r2SCAN+D4 gives cubic HoIr (No. 221) (remark: 4f moments left out) a spin moment of Ir of 0.18 μB.

DFT-r2SCAN predicts that CsCl-type IrLu has a spin moment of Ir of 0.00 μB.

DFT (LDA) gives B2 IrY (No. 221) a spin moment of Ir of 0.00 μB.

RPBE gives post-perovskite calcium iridate a spin moment of Ir of 0.38 μB.